Calculated properties

separation of gas-phase Ru(CO) into neutral Ru and CO fragments by PBE0-D3(BJ)//ωB97X-D3(BJ) (remark: not checked against measurements; an atom's spin-orbit lowering may be too small) → BDE at 0 K 2.12 eV
AlH$_2$F → AlH$_2$ + F (gas phase) by ωB97M-V//ωB97X-D3(BJ) (remark: not checked against measurements) → BDE at 0 K 6.83 eV
gas-phase dissociation S(OH)(OiPr) → S(OiPr) + OH by ωB97M-V//ωB97X-D3(BJ) (remark: not checked against measurements) → BDE at 0 K 3.12 eV
gas-phase dissociation Cu(hfac) → Cu + hfac, hfac: hexafluoroacetylacetonato by PBE0-D3(BJ)//ωB97X-D3(BJ) (remark: not checked against measurements) → BDE at 0 K 3.61 eV
HCOOH → HOCH + O (gas phase), parent molecule: formic acid by r2SCAN-D4//ωB97X-D3(BJ) (remark: not checked against measurements) → BDE at 0 K 7.77 eV
CHF$_2$CF$_2$CHF$_2$ → CHF$_2$CF$_2$CF$_2$ + H (gas phase), parent molecule: 1,1,2,2,3,3-hexafluoropropane by B2GP-PLYP-D3(BJ)//ωB97X-D3(BJ) (remark: not checked against measurements) → BDE at 0 K 4.27 eV
unimolecular gas-phase decomposition of FeF$_2$(CO)$_3$ to FeF$_2$(CO)$_2$ + CO by PBE0-D3(BJ)//ωB97X-D3(BJ) (remark: not checked against measurements) → BDE at 0 K 0.23 eV
gas-phase dissociation InMe2(iPr) → InMe(iPr) + CH3 by CCSD(T)//ωB97X-D3(BJ) (remark: not checked against measurements) → BDE at 0 K 2.67 eV
the gas-phase dissociation InF → In + F by ωB97M-V//ωB97X-D3(BJ) (remark: not checked against measurements) → BDE at 0 K 5.35 eV
gas-phase dissociation SnF4(OMe2) → SnF3(OMe2) + F by ωB97M-V//ωB97X-D3(BJ) (remark: not checked against measurements) → BDE at 0 K 4.73 eV
gas-phase dissociation SeCl(OEt) → SeCl + OEt by CCSD(T)//ωB97X-D3(BJ) (remark: not checked against measurements; a structure keeps a stray imaginary mode) → BDE at 0 K 2.41 eV
the gas-phase dissociation BMeF2 → BMeF + F by CCSD(T)//ωB97X-D3(BJ) (remark: not checked against measurements) → BDE at 0 K 7.41 eV